First-principles data

* the aqueous cleavage of the Ge-Cl bond of Ge(OH)3-Cl by OH⁻, 3 further explicit waters, etchant at 1 mol/L, associative path: ωB97M-V/SMD//B3LYP-D4 (remark: this method missed its lab check; the change with temperature is unreliable) Gibbs energy of activation at 80 °C taken as the largest increase from the reactants or any preceding minimum 36.6 kJ mol⁻¹, log10 of the Eyring rate constant per bond (s⁻¹) at 80 °C and 1 M etchant 7.5
* aqueous-phase scission of the silicon–germanium bond in SiH2(OH)-Ge(GeH3)3 (a molecular model for SiGe) by the F⁻ ion, microsolvated by 3 extra waters, 1 mol/L etchant, associative route: ωB97M-V/SMD//B3LYP-D4 (remark: this method missed its lab check; the change with temperature is unreliable; ωB97M-V's barriers for Ge and SiGe are far above those from measured etch rates) Gibbs energy of activation at 80 °C taken as the largest increase from the reactants or any preceding minimum 58.6 kJ mol⁻¹, log10 of the Eyring rate constant per bond (s⁻¹) at 80 °C and 1 M etchant 4.2